- Al₃Sc (Pm-3m, no. 221), L12 structure, in shear on (110) along [001], other stresses relaxed: r2SCAN (remark: past the first instability in r2SCAN) smallest aluminum–aluminum separation at maximum stress between atoms that were neighbours at zero strain 2.68 angstrom, d_max(Al–Al) at peak stress over the neighbour pairs of the undeformed lattice 3.39 angstrom, smallest aluminum–scandium separation at maximum stress between atoms that were neighbours at zero strain 2.68 angstrom, largest separation of initially neighbouring aluminum and scandium atoms at the highest stress reached 3.39 angstrom